First-principles data

Calculations on ordered Ta2.5Nb0.5Ru (I4/mmm) with LDA (remark: doubtful: it includes the strain energy of another functional's geometry) yield a ΔE_mix vs. P4/mmm Ta3Ru and P4/mmm Nb3Ru of -7.796 meV atom⁻¹.